DFT results

polar orthorhombic (Pca21) ZrO2 with Y on 6.25% of the cation sites and Nb on 6.25% of the cation sites ((001) film at +2% biaxial strain, one quasi-random Zr28Y2Nb2O64 cell, single domain, axis 1 the long one and 3 along the polarization as counted from fluorite) was studied in r2SCAN meta-GGA (remark: not checked against measurements), where its piezoelectric constant d33,f of a clamped film (along its normal) equals -8.03 pm/V.